{"formula": "pair of neutral P and Ir atoms in vacuum", "case": "lowest electronic state found, classical scattering, repulsive part of the potential, vs. center-of-mass energy", "xc": "scalar-relativistic PBE0", "remark": "not checked against measurements", "elastic momentum-transfer cross section Qm at 100 eV [Å²]": 3.90, "elastic momentum-transfer cross section Qm at 300 eV [Å²]": 2.50, "elastic momentum-transfer cross section Qm at 1000 eV [Å²]": 1.33, "elastic momentum-transfer cross section Qm at 3000 eV [Å²]": 0.681}